Simulation summary

the reaction RuCp2* + H* → Ru(Cp)* + CpH* on Ru(0001) precovered with 7.5 H per nm², 1.59 nm² cell / rev-vdW-DF2 (remark: this method missed its lab check on clean surfaces' barriers; the path may rise further; only an estimate, as no saddle converged) / activation barrier from the separately adsorbed reactants 2.04 eV